We ran DD-PBE0 on nitrogen incorporated in place of oxygen in the amorphous InGaZnO4 network (at an O site originally bonded to Zn at 1.92 Å, Zn at 1.95 Å, In at 2.09 Å, Zn at 2.22 Å) (remark: a learned potential made the glass; not checked against measurements, and a related check on crystals missed; one site in one model) and found that its transition level ε(+/−) measured down from the CBM is 1.16 eV and its transition level ε(+/−) measured from the VBM is 2.35 eV. When V_O defect in amorphous In-Ga oxide, In/Ga = 1/1 (180-atom sample no. 3) is calculated with r2SCAN (remark: a learned potential made the glass; not checked against measurements; the RPA puts such levels lower in energy; corrected for the glass's own relaxation), the CTL (+2/0) depth from the CBM, most stable site at each charge is -0.56 eV. When molecular O2 at an interstitial site in a-In2O3 (at a site beside a void where it rests at charge 0 as a triplet O2 molecule, with O bonded to no metal, and O bonded to no metal) is calculated with DD-PBE0 (remark: a learned potential made the glass; not checked against measurements, and a related check on crystals missed; one site in one model), the transition level ε(0/2−) measured down from the CBM is 0.31 eV, the transition level ε(0/−) measured down from the CBM is 0.62 eV and the transition level ε(−/2−) measured down from the CBM is 0.00 eV.